Calculations on Al3PAsSb (Cm, no. 8) with PBE+D4 yield a lowest zone-center optical phonon frequency (negative if imaginary) of 75.78 cm⁻¹.
With GGA-PBEsol, we obtain for Ta3Zn (Pmm2, no. 25) (remark: without LO-TO splitting) an ω_max(Γ) of 192 cm⁻¹.